DFT results

tetragonal AlAuS₂ (space group I4̄2d) | HSE06 hybrid DFT | density 5.738 g/cm³ | mean distance to the nearest neighbour 2.327 Å | lattice constant a 5.615 Å | lattice constant c 10.58 Å | mean distance from the Au site to its 4 nearest neighbours 2.522 Å
tetragonal NiMn₂Ge (space group P4/mmm) | r2SCAN meta-GGA | theoretical band gap 0.00 eV
orthorhombic TiBaSb₂ (space group Cmcm) | DFT (PBEsol) | volume 29.9 Å³ per atom
rhombohedral MoCrO₃ (space group R3̄c) | v2-sregTM | density of states within about 0.2 eV of the Fermi level 0.844 states/eV per atom | spin polarisation near the Fermi level 11.73 % | largest spin moment on one atom 3.428 μB
tetragonal In₃Pt₁₂Fe (space group P4/mmm) | MACE-MPA-0 (machine-learned potential) | bulk modulus 198 GPa
tetragonal AgPd₃Nb₂ (space group P4mm) | DFT (PBEsol) | density of states within about 0.2 eV of the Fermi level 0.697 states/eV per atom
Co5Pd2Ni5 (space group C2/m), -3% biaxial strain in the (010) plane, other dimensions held | PET-OMat-S (machine-learned potential) | energy relative to the unstrained cell 26.11 meV/atom | mean in-plane stress, positive in tension -12.59 GPa
orthorhombic AuNb (space group Pnma) | r2SCAN meta-GGA (remark: without LO-TO splitting) | top optical phonon 208 cm⁻¹
BaLa4Y4 (space group I4/mmm) | SevenNet-0 (machine-learned potential) | energy of formation 0.08 eV per atom
CoPt3GeSi3 (space group Pm), -1.6% biaxial strain in the (010) plane | MACE-MPA-0 (machine-learned potential) | volume 14.6 Å³ per atom
orthorhombic PbPu (space group Cmmm) | HSE06 hybrid DFT | theoretical band gap 0.00 eV
orthorhombic CoCuF₄ (space group Immm) | CHGNet 0.3.0 (machine-learned potential) | volume 11.8 Å³ per atom
In2AlSb3 (space group Imm2) | DFT-LDA | theoretical band gap 0.30 eV
orthorhombic ZnNiCoZr (space group F222), +1.5% biaxial strain parallel to (110) | MS0 | density of states within about 0.2 eV of the Fermi level 0.475 states/eV per atom | mean Fermi velocity 4.050 10⁵ m/s
tetragonal CuSrF₄ (space group I4₁/a) | DFT (PBEsol) | largest spin moment on one atom 0.710 μB
cubic lead titanium oxide (space group Pm3̄m) | GW (G0W0@r2SCAN) | onset of strong absorption (10 per μm) 4.237 eV | reflectance at 589 nm 20.21 % | refractive index at 589 nm 2.633 | extinction coefficient at 589 nm 0.000 | refractive index at 193 nm 2.671 | extinction coefficient at 193 nm 1.468 [measured: PbTiO3 (tetragonal, P4mm): refractive index 2.75 (at 589 nm)]